| Crystal | Symmetry | Theory | Remark | Alloy formation energy referenced to the I41/amd phases of tin and silicon [meV/atom] |
|---|---|---|---|---|
| tetragonal Si2 Sn1 | I41/amd | DFT-PBEsol | doubtful | 83.74 |